Simulation summary

Compound, Symmetry, System, Functional, Remark, Result
MgY3N, "Pmmm, orthorhombic", -, PET-OMat-S (machine-learned potential), without LO-TO splitting, ω_max(Γ) 365 1/cm
KAuTe2, "P4/mbm, tetragonal", lattice parameters set to KAuSe2 values, SCAN, -, calculated E_gap 0.37 eV
ordered Mg0.5Zn0.5S, "I-42d, tetragonal", 2 GPa, r²SCAN+D3(BJ), -, calculated E_gap 3.53 eV
Mg3Zn3S2Te3Se, "Cm, monoclinic", -2% strain applied along the [010] axis, DFT-r2SCAN, -, "min. optical phonon freq. at Γ (imag. as negative) 38.42 1/cm; relative permittivity ε_r (electronic contribution, averaged over directions) 5.606; orientationally averaged refractive index in the long-wavelength limit 2.368"